Computed values

* Al3Sc(111)/SiO2(0001) coincidence interface (α-quartz, O-terminated), Sc on Al site, one antisite atom per 0.87 nm², matched at 3:4 surface cells, rotated by 30°, SiO2 strained by 1.7% and 1.7%: r2SCAN meta-GGA (remark: not checked against measurements; an idealized interface, with no sites tried inside the SiO2; the partner has distorted; a lower structure may exist; the conductor would break within itself first; the fracture surfaces are metastable; the bare oxygen-rich face may have a lower form) surface segregation energy of an antisite defect in bulk Al3Sc to the Al3Sc fracture surface, negative if bound -0.93 eV
* Sc occupying Al sites at the coincidence-lattice interface of Al3Sc(111) against N-terminated TiN(111), one antisite atom per 0.87 nm², matched at 1:4 surface cells, rotated by 0°, TiN strained by -3.4% and -3.4%: r2SCAN meta-GGA (remark: not checked against measurements; an idealized interface, with no sites tried inside the TiN; the conductor would break within itself first) surface segregation energy of an antisite defect in bulk Al3Sc to the Al3Sc fracture surface, negative if bound -0.68 eV
* Sc substituting for Al at the coincidence interface of Al3Sc(111) with Si-terminated 3C-SiC(111), one antisite atom per 1.16 nm², matched at 4:13 surface cells, rotated by 13.9°, SiC strained by 4.1% and 4.1%: r2SCAN meta-GGA (remark: not checked against measurements; an idealized interface, with no sites tried inside the SiC; the conductor would break within itself first; includes a transfer of charge that parted faces wouldn't have) free-surface segregation energy from a substitutional site in bulk Al3Sc (negative if bound) (antisite atom on the SiC fracture surface) -1.08 eV
* S substituting for Al at the Al3Sc(111)/N-terminated WC-type TaN(0001) coincidence interface, one solute atom per 0.87 nm², matched at 1:4 surface cells, rotated by 0°, TaN strained by -1.6% and -1.6%: r2SCAN meta-GGA (remark: not checked against measurements; an idealized interface, with no sites tried inside the TaN; the fracture surfaces are metastable; the conductor would break within itself first) energy change on moving a substitutional solute atom from bulk Al3Sc to the TaN fracture surface -0.53 eV